First-principles data

compound; symmetry; case; theory; remark; result
(1 0 1) tetragonal Ti₂VIn surface; P4/mmm, #123; terminated by a half-occupied layer of V, with Ti beneath; DFT-r2SCAN; -; tensile surface stress averaged over directions 0.8 N/m
InGaAs (In content 11.1%); F-43m, #216; disordered solid solution; r2SCAN+rVV10; -; "mixing energy 7.6 meV/atom; interaction parameter 0.154 eV per shared site; density 5.38 g/cm³; volume above Vegard's law 0.0 %"
tetragonal Ca₅Zn₃; I4/mcm, #140; dilute Si dopant; DFT-r2SCAN; it replaces Zn; "heat of solution at saturation 0.24 eV; change of volume -11.4 Å³ per solute atom"
orthorhombic Sb₂OS₂ (antimony oxysulfide); Cmc2₁, #36; -; r2SCAN+rVV10; -; "layer ionisation energy 5.31 eV; layer electron affinity 3.82 eV; layer thickness between outermost nuclei 6.09 Å; layer spacing in the crystal 8.00 Å; shortest contact between layers 3.21 Å"
(2 0 1) tetragonal Ca₂Ge₇O₁₆ surface; P-4b2, #117; O-terminated, with GeO, O, O and GeO beneath, from the bulk band edges; DFT-r2SCAN; -; electron affinity 3.64 eV
triclinic BaY₂Si₂O₇F₂; P-1, #2; V_F, Wyckoff position 2i (0.35, 0.48, 0.07); DFT-HSE06; further charges may be stable; "transition level above valence band (+1/0) 5.52 eV; transition level below conduction band (+1/0) 1.41 eV; transition level above valence band (0/-1) 6.13 eV; transition level below conduction band (0/-1) 0.80 eV"
rhombohedral Sr₂O(CN₂); R-3m, #166; Hᵢ; DD-RSH-CAM; -; "transition level above valence band (+1/-1) 4.05 eV; transition level below conduction band (+1/-1) 2.34 eV"
Ag₀.₁₂₅Cu₀.₈₇₅InSe₂; I-42d, #122; disordered solid solution; r2SCAN+rVV10; -; energy of formation -0.53 eV per atom
CdSe6Br2; C2/m; -; r2SCAN+rVV10; -; "nearest neighbours (Se–Se) 2.36 Å; nearest neighbours (Cd–Br) 2.80 Å; nearest neighbours (Cd–Se) 2.80 Å"
tetragonal Ga₂TeSe₂; I4₁md, #109; Te_Se; DFT-HSE06; -; "transition level above valence band (0/-2) 2.40 eV; transition level below conduction band (0/-2) 0.12 eV"
VCr2C; Cmcm; dilute Ag solute; DFT-r2SCAN; "it replaces V; with a chemical potential of -1.2 eV for the replaced atom"; heat of solution from its element 2.15 eV
orthorhombic Ca₂PdO₄; Pbam, #55; Pd_Ca; r2SCAN with HSE06 band edges; further charges may be stable; emission width at 300 K (hole capture at charge 0) 0.41 eV
(0 1 0) orthorhombic SrGa₂Te₄ surface; Cccm, #66; terminated by a half-occupied layer of Sr, with Te beneath; r2SCAN+rVV10; -; surface energy 0.46 J/m²
zinc-blende GaAs; F-43m; N on As's site next to S on As's site; DFT-r2SCAN; the host may rearrange around N_As–S_As(-1); transition level above valence band (+1/-1) 1.04 eV
cubic indium germanate; -; V_In; r2SCAN with HSE06 band edges; -; "zero phonon line (electron capture at charge -2) 1.59 eV; relaxation energy (electron capture at charge -2) 1.23 eV; mean phonon energy (electron capture at charge -2) 59 meV; lower bound on the Huang Rhys factor (electron capture at charge -2) 21.0; classical barrier to nonradiative capture (electron capture at charge -2) 0.03 eV"
calcium ferrite-type strontium indate; -; V_O, crystallographic site 4c, frac. coords. [0.48, 0.25, 0.28]; DFT-HSE06; further charges may be stable; emission width at 300 K (hole capture at charge +1) 0.57 eV
orthorhombic ordered Cd₀.₅Zn₀.₅Se; Pmn2₁, #31; Hᵢ, at the chemical potential limit most favorable to the defect; r2SCAN+rVV10 with HSE06 band edges; -; "formation energy with Fermi level at valence band top (charge +1) 0.85 eV; formation energy with Fermi level at valence band top (charge -1) 3.50 eV"
wurtz-kesterite Li₂ZnSnSe₄; -; Cu_Zn; r2SCAN with HSE06 band edges; -; "transition level above valence band (+1/0) 0.21 eV; transition level below conduction band (+1/0) 2.37 eV; transition level above valence band (0/-1) 1.14 eV; transition level below conduction band (0/-1) 1.44 eV"
monoclinic hafnium oxide; P2₁/c, #14; Si_Hf–Fᵢ; DFT-HSE06; "some electrons of Si_Hf–F_i(-3) may be the host's own; Si_Hf–F_i can rearrange into a lower defect"; "metastable transition level above valence band (-2/-3) 5.06 eV; metastable transition level below conduction band (-2/-3) 0.63 eV"
(1 0 0) orthorhombic SnP₂N₄ surface; Cmm2, #35; terminated by a half-occupied layer of Sn₄N₄, with 4 P beneath; DFT-r2SCAN; -; "outer atoms move out from slab middle (Sn) 0.50 Å; outer atoms move out from slab middle (N) 0.04 Å"
zinc-blende CdTe; F-43m; P on Te's site next to interstitial H; DFT-HSE06; the host may rearrange around P_Te(+1); binding energy (positive if they attract) (Fermi level at the valence band's top) 1.05 eV
monoclinic UTiSe₄; P2/m, #10; -; r2SCAN+rVV10; -; energy of formation -1.33 eV per atom
(1 1 0) tetragonal RhIn₂ surface; P4/mmm, #123; terminated by a half-occupied layer of In, with Rh beneath; DFT-r2SCAN; -; surface energy 1.10 J/m²
VSbO2F6; P-1; -; r2SCAN+rVV10; -; "energy above hull 0.0 meV/atom; cohesive energy 4.43 eV/atom; density 4.13 g/cm³; formation energy with spin-orbit coupling -2.550 eV/atom"